DFT results

Q: What does HSE06 at r2SCAN's lattice give for the P–C complex (P_C–C_i) in 4H-SiC (P63mc) (4H polytype, +1 charge state, C1 symmetry)?
A: The C–C bond length at the defect is 1.487 Å.